First-principles data

1. α-quartz SiO₂ (space group P3₂21), Ge_Si–P_Si pair, charge +1, atom: P with 4 O at 1.53 to 1.54 Å, part of the defect: r2SCAN meta-GGA net Bader charge on P in the ground state 3.85 e
2. 4H-SiC (space group P6₃mc), P_Si–v_C pair, 4H polytype, charge -1, on the C site with 4 Si at 1.89 Å and the Si site with 4 C at 1.89 to 1.90 Å, atom: P with 3 C at 1.86 to 1.88 Å, part of the defect: r2SCAN meta-GGA (remark: the vacancy's electrons may be shared out unevenly) net Bader charge on P in the ground state 1.16 e